First-principles data

BeCdSi2N4 in No. 31 by HSE06 -> theoretical minimum vertical gap between the valence and conduction bands 4.19 eV, theoretical SOC-corrected band gap 4.16 eV
Li3Nb3MoRu4Ge4 in R3m by HSE06 -> theoretical minimum vertical gap between the valence and conduction bands 0.66 eV, E_compound − E_competing phases 11 meV atom⁻¹
Al2ZnGeSb4 in No. 17 by HSE06 -> theoretical minimum vertical gap between the valence and conduction bands 0.72 eV
PbP2N4 in No. 173 by HSE06 -> theoretical minimum vertical gap between the valence and conduction bands 4.18 eV